DFT results

Task: estimate the r2SCAN+SOC result for SnSi3Ge4 [P3m1].
Answer: volume per atom 23.1 Å^3/atom

Task: estimate the DFT (PBEsol) result for tetragonal CuTa3Zn2 [P4/mmm, No. 123] (remark: without LO-TO splitting).
Answer: highest Γ-point phonon frequency 234 cm⁻¹

Task: estimate the HISS result for tetragonal I4MnRb2 [I4/mmm, No. 139] (remark: doubtful).
Answer: reciprocal of the direction-averaged inverse hole effective mass 1.401 m_e

Task: estimate the DFT (PBEsol) result for monoclinic AsBaISe2Sr3 [Pm, No. 6].
Answer: volume per atom 33.1 Å^3/atom

Task: estimate the DFT (PBEsol) result for triclinic AgI5Zn2 [P1, No. 1] (remark: doubtful: it relaxed to a cell whose proportions differ from the given one's by over 8%).
Answer: reciprocal of the direction-averaged inverse hole effective mass 2.035 m_e, shear modulus (VRH average) 5.80 GPa, aggregate Young's modulus Y (VRH) 13.96 GPa, highest Gamma-point phonon wavenumber of the calculated cell 208.6 cm⁻¹, Hill-averaged Poisson ratio 0.202 and longitudinal sound velocity v_l (polycrystalline) 1.770 km/s

Q: What does PBEsol on HSE06 bands with spin–orbit coupling give for Sc3InN4 [I4/mmm]?
A: The mobility of holes parallel to the basal plane at room temperature is 227.1 cm²/Vs, the 300 K hole mobility along the crystallographic c axis is 1.434 cm²/Vs, the longitudinal hole mobility μ_h (along the stress, T = 300 K) is 1.434 cm²/Vs and the 300 K mobility of holes averaged over directions perpendicular to the stress is 227.1 cm²/Vs.

Task: estimate the HISS result for orthorhombic BiCuO4 [Cmmm, No. 65] ((001) biaxial strain, ε = +0.5%) (remark: doubtful: it relaxed to a cell whose proportions differ from the given one's by over 8%).
Answer: density of states N(E) averaged over approximately E_F ± 0.2 eV 0.150 states/eV per atom, ΔE vs. the undeformed cell 0.569 meV per atom and average in-plane stress (tensile positive) 1.588 GPa

Task: estimate the DFT (r2SCAN) result for trigonal HfSSe [P-3m1, No. 164] (remark: doubtful: it includes the strain energy of another functional's geometry).
Answer: E_f -1.69 eV/atom